Calculated properties

Calculations on the (001) face of Tb$_6$IrBr$_{10}$ (P$\bar{1}$, #2) (top layer Br, then Br and Br) with r2SCAN+rVV10 yield an outer atoms move out from slab middle (Br) of -0.03 Å. Calculations on the (010) face of AuAlSe$_2$ (Ibam, #72) (top layer Se, then AuAl, from the bulk band edges) with r2SCAN+rVV10 yield an electron affinity of 3.37 eV.